Computed values

At the HSE06 on r²SCAN geometries level, an O atom (bonded to 3 In and 1 Ga; 3.00 Å from the defect) at interstitial H (charge -1; as H on metal; nearest metals In at 1.8 Å, In at 1.9 Å, Ga at 2.6 Å, Ga at 3.0 Å and Ga at 3.1 Å) in amorphous In-Ga oxide (In:Ga = 1:2) (remark: such values missed their lab check; a learned potential made the glass; usually not the lowest form at this charge; includes a lasting rearrangement of the glass) shows a ¹⁷O QCC (C_Q) of 3.25 MHz.
According to DFT (r2SCAN), an O atom (bonded to 2 In and 1 Ga at 1.79 to 2.15 Å) in amorphous phase of In-Ga-Zn-O with 4:1:1 cation stoichiometry (defect-free, quenched sample 6) (remark: such values missed their lab check; a learned potential made the glass) has a ¹⁷O QCC (C_Q) of 4.44 MHz and an EFG tensor asymmetry of 0.78.